{"formula": "PtO2 (platinum dioxide)", "case": "nanosheet", "xc": "GGA-PBE", "CBM effective mass [m_e]": 1.56}
{"formula": "monoclinic PSeS", "sg": "C2/m, monoclinic", "xc": "PBE+D3(BJ)", "remark": "doubtful", "CBM effective mass [m_e]": 0.32}